When the (110) surface of B33 ZrNi (Cmcm) (6.3 Å film) is calculated with MACE-MPA-0 (machine-learned potential), the surface formation energy is 1.87 J m-2.

When the (100) ZrOSe surface (P4/nmm) (9.1 Å film) is calculated with r2SCAN, the surface formation energy is 1.00 J m-2.